Computed values

When the reaction 1/2 F2(g) → F(surface) on F-covered InP(110) at a coverage of 20.4 F atoms/nm², starting from the clean surface (A = 1.47 nm² per surface cell) is calculated with r²SCAN+rVV10 (remark: this method missed its lab check on metals; a rebuilt layer, which a real surface needn't reach), the mean energy of reaction for building up this coverage from zero is -3.49 eV and the mean energy change of the reaction on going from 16.3 nm⁻² to this coverage is -3.47 eV.
When H$_{2}$S/CoSi$_{2}$(111), clean surface, Si-Co-Si trilayer termination (coverage 0.91 per nm², reacted: split into SH (on Co and Si) and H (on Co), 1 S-H bond opened) is calculated with r²SCAN+rVV10 (remark: not checked against measurements; other products may be lower), the adsorption energy of the reacted state relative to the gas-phase molecule (negative if exothermic) is -2.07 eV.
When acetic acid adsorbed on α-cristobalite SiO2(101) with 2.4 OSiMe3 and 2.4 OH per nm² (coverage 0.61 per nm², reacted: C3H7O2 (with CH3 from the surface, on Si)) is calculated with RPBE-D3//r²SCAN+rVV10 (remark: not checked against measurements; one of several forms of this termination; other products may be lower), the adsorption energy of the reacted state relative to the gas-phase molecule (negative if exothermic) is -0.77 eV.
We ran PBEsol ΔSCF on r²SCAN geometries on bromine at the oxygen position in monoclinic HfO$_{2}$ in P2$_{1}$/c, #14 (charge +1, on the O site with 3 Hf at 2.04 to 2.14 Å, atom: O with 4 Hf at 2.02 to 2.27 Å, 4.4 Å from the defect) (remark: such values missed their lab check) and found that its O 1s XPS chemical shift vs. the equivalent site in the defect-free crystal is 0.64 eV and its ΔE$_{B}$(O 1s) relative to the perfect-crystal O site average is 0.88 eV.
When a substitutional nitrogen dopant in Ge (spin magnetic moments of 1 and 0 μB in charge states 0 and -1, respectively, metastable in charge state 0) is calculated with HISS (remark: such barriers missed their lab check, and real ones can be far lower), the Marcus activation energy for electron capture by the defect in charge state 0 is 0.01 eV and the nonradiative hole capture barrier in the Marcus approximation, charge state -1 before capture is 0.03 eV.
We ran r²SCAN on S substituting for Si at the coincidence interface of tetragonal MoSi2(110) with Ti(0001) (one solute atom per 0.71 nm², matched at 4:9 surface cells, rotated by 0.1°, Ti strained by 2.8% and 2.5%) (remark: not checked against measurements; an idealized interface, with no sites tried inside the Ti; a lower structure may exist; a lower, rearranged form isn't counted; the conductor would break within itself first) and found that its E$_{FS}$^seg, bulk MoSi$_{2}$ substitutional site to MoSi$_{2}$ fracture surface (negative if bound) is -2.62 eV.
We ran optB88-vdW//r²SCAN+rVV10 on the reaction MoCl5 → MoCl4* + Cl* on native oxide of molybdenum, modeled as amorphous MoO$_{3}$ with 4.1 OH per nm² (slab cell with a surface area of 1.46 nm²) (remark: not checked against measurements; one patch of a glass that a learned potential made) and found that its reaction energy with the products still adsorbed and the surface annealed, referenced to the separated reactants is -1.28 eV.
When Pt in Fm-3m (in shear on (001) along [110], other stresses relaxed) is calculated with r²SCAN (remark: a lower, probably false magnetic state was set aside), the modulus of rigidity at low strain is 51 GPa.
When the silicon–silver neutral-atom pair in isolation (Ag → Si (at rest), vs. E$_{lab}$, classical scattering on the repulsive part of V(r), lowest state found) is calculated with scalar-relativistic r²SCAN (remark: not checked against measurements), the nuclear stopping cross-section ε$_{n}$ at an incident energy of 484 eV is 579 eV Å², the nuclear stopping cross-section ε$_{n}$ at an incident energy of 1452 eV is 1090 eV Å², the nuclear stopping cross-section ε$_{n}$ at an incident energy of 4841 eV is 1850 eV Å² and the nuclear stopping cross-section ε$_{n}$ at an incident energy of 14522 eV is 2670 eV Å².
We ran r²SCAN on V$_\text{La}$-mediated Mg$_\text{La}$ diffusion in A-type La$_{2}$O$_{3}$ (path: the lowest for long-range travel within one plane, charge -4) (remark: the pair may not be bound; a rival form or path lies close; not checked against measurements) and found that its minimum eigenvalue of ΔP$_{ij}$ = P$_{ij}$(saddle) − ⟨P$_{ij}$(ground state)⟩, averaged over orientations, P being the elastic dipole tensor (positive for expansion) is -6.1 eV, its second-largest eigenvalue of the migration dipole tensor P$_{sad}$ − ⟨P$_{gs}$⟩, ground state averaged over its orientations, positive sign for dilation is -1.0 eV and its largest principal value of the saddle-point elastic dipole tensor relative to the orientationally averaged ground-state dipole tensor (positive for lattice expansion) is 10.3 eV.
We ran TASK on V_O–N complex near the a-HfO$_{2}$/a-In$_{3}$GaZn$_{2}$O$_{8}$ interface (in the amorphous HfO$_{2}$, 0.0 Å away from interface 2) (remark: one site in one model; a metastable level in HSE06; the glass itself may hold the carrier; the same calculation in HSE06 missed its lab check) and found that its (0/-1) charge transition level above the VBM of amorphous In$_{3}$GaZn$_{2}$O$_{8}$ is 0.76 eV.
When interstitial Cu at the Σ5 (001) twist grain boundary in diamond-cubic Si (most stable site, charge +1, one solute atom per 1.48 nm²) is calculated with r²SCAN (remark: no finite-size charge correction), the shortest Cu-Si distance from the solute is 2.41 Å and the V$_{Voronoi}$ of the Cu solute is 15.5 Å^3.
We ran harmonic transition-state theory on optB88-vdW//rev-vdW-DF2 on the reaction Co(Cp)* → Co* + (Cp)* on Co(0001) (remark: the same calculation in rev-vdW-DF2 missed its lab check on barriers; the saddle has no imaginary mode on a rigid slab) and found that its log10 of the forward rate constant in s⁻¹ at 200 °C is 5.8, its log10 of the forward rate constant in s⁻¹ at 300 °C is 6.9, its log10 of the forward rate constant in s⁻¹ at 400 °C is 7.6 and its common logarithm of the rate constant of the back reaction in s⁻¹ per site, at 300 °C and unit coverages is 9.0.
When gaseous Sn(CH2Ph)Cl3 (name: (benzyl)trichlorotin) is calculated with ωB97M-V without VV10//ωB97X-D3(BJ) (remark: not checked against measurements), the electronic contribution to the mean static polarizability is 24.1 Å^3.
When NiAs-type CuSn in P6$_{3}$/mmc, #194 is calculated with RPBE (remark: not checked against measurements), the spin-summed Fermi surface area is 32.9 Å⁻², the mean Fermi velocity v$_{F}$ is 11.9 ×10⁵ m/s and the Fermi-level DOS per atom is 0.354 states/(eV atom).
We ran transition-state theory on r²SCAN+rVV10 on the reaction BuSH → C4H9S* + H* (by C-H scission; BuSH = butanethiol) on clean Ru(0001) surface (1.01 nm² supercell, gas pressure 10 Pa) (remark: this method missed its lab check on sticking probabilities; assumes that the H is carried off; with estimated vibrations) and found that its log10 of the site-normalized net reaction rate in s⁻¹ at 150 °C, with competing channels neglected is 4.4, its log10 of the site-normalized net reaction rate in s⁻¹ at 250 °C, with competing channels neglected is 4.4, its log10 of the site-normalized net reaction rate in s⁻¹ at 350 °C, with competing channels neglected is 4.3 and its log10 of the site-normalized net reaction rate in s⁻¹ at 450 °C, with competing channels neglected is 4.3.